Computed values

When CCoGa2W3(111) surface (Fd-3m, #227) (slab: large) is calculated with DFT (r2SCAN), the ΔE_N* (r2SCAN) is -1.47 eV.